According to rev-vdW-DF2, the band of the Si-B stretch of BH2 bonded to Ge and Si (one mode per cell) at the reacting site after the step BH3(g) → BH2* + H* (at the two atoms of one dimer (bare Si and bare Ge)) on otherwise H-covered Si(001)-2×1 (2.4 nm² cell) (remark: not checked against measurements; other bonds also changed, which the equation doesn't show; the product may have lower forms) has an out-of-plane IR intensity per cell of 0.7 km/mol.

At the rev-vdW-DF2 level, the band of the bend of OH bonded to Si (one mode per cell) at the reacting site after the step O-Hf(C5H5)(NMe2)(OH)* + H2O → O-Hf(C5H5)(OH)2* + HNMe2 (earlier: HfCp(NMe2)3 binds at O-H and loses NMe2 as HNMe2, then H2O replaces the grafted group's NMe2 with OH, releasing HNMe2) on α-cristobalite SiO2(101) with 4.9 single silanols per nm² (1.6 nm² cell) (remark: not checked against measurements; the product may have lower forms) shows an out-of-plane IR intensity per cell of 54 km/mol.

At the GGA-PBEsol level, the band of the scissor of NH2 bonded to Si (mixed with the scissor of NH2 bonded to Hf and Si; the higher in wavenumber of 2 such; one mode per cell) at the reacting site after the step N-H* + Hf(NMe2)4 → N-Hf(NMe2)3* + HNMe2 on β-Si3N4(10-10) with 4.5 NH2 and 4.5 NH per nm² (1.3 nm² cell) (remark: not checked against measurements; the product may have lower forms) shows an out-of-plane IR intensity per cell of 7.7 km/mol.

According to GGA-PBEsol, the band of the bend of NH bonded to three Hf (the higher in wavenumber of 2 such; one mode per cell) at the reacting site after the step N-H* + HfCl4 → N-HfCl3* + HCl on aminated monoclinic HfO2(001), with 3.8 bridging NH2 and 3.8 bridging OH per nm² (1.1 nm² cell) (remark: not checked against measurements; the product may have lower forms) has an out-of-plane IR intensity per cell of 53 km/mol.

At the rev-vdW-DF2 level, the band of the symmetric Mo-C stretch of C bonded to three Mo and O (one mode per cell) at the reacting site after the step Ru(dmbd)(CO)3 → Ru(dmbd)(CO)2* + CO* (dmbd = 2,3-dimethylbutadiene) on Mo(110) (clean) (1.1 nm² cell) (remark: not checked against measurements; the product may have lower forms) shows an out-of-plane IR intensity per cell of 0.0 km/mol.

At the rev-vdW-DF2 level, the band of the bend of OH bonded to Ga and In (the 2nd highest in wavenumber of 3 such; one mode per cell) at the reacting site before the step O-H* + AlMe3 → O-AlMe2* + CH4 on OH-terminated amorphous InGaZnO4 (6.9 OH nm⁻²) (1.2 nm² cell) (remark: not checked against measurements; one small patch, and a learned potential made the glass) shows an out-of-plane IR intensity per cell of 8.4 km/mol.

At the rev-vdW-DF2 level, the band of the O-H stretch of OH bonded to Al and Hf (one mode per cell) at the reacting site after the step O-H* + HfCl4 → O-HfCl3* + HCl on amorphous Al2O3 with 7.2 OH per nm² (1.1 nm² cell) (remark: not checked against measurements; one small patch, and a learned potential made the glass; other bonds also changed, which the equation doesn't show; the product may have lower forms) shows an out-of-plane IR intensity per cell of 26 km/mol.

According to rev-vdW-DF2, the band of the C-H stretch of CH bonded to two C and Ru (the higher in wavenumber of 2 such; 5 modes per cell) at the reacting site after the step RuCp2 → Ru(C5H5)* + C5H5* on bare Ru(0001) (1.0 nm² cell) (remark: not checked against measurements; the product may have lower forms) has an out-of-plane IR intensity per cell of 1.6 km/mol.

At the r²SCAN+rVV10 level, the band of the symmetric N-C stretch of CH3 bonded to N (one mode per cell) at the reacting site before the step SiMe3* → SiMe2* + Me* (earlier: SiMe3(NMe2) dissociates at its bond to NMe2) on Al(111) (clean) (1.1 nm² cell) (remark: not checked against measurements) shows an out-of-plane IR intensity per cell of 20 km/mol.